Fe3Mn2O24P6W [R3]
functional: r2SCAN+U
E_form: -2.29 eV/atom

CrLa3O12Ti3 [Pm]
functional: r2SCAN+U
E_form: -3.45 eV/atom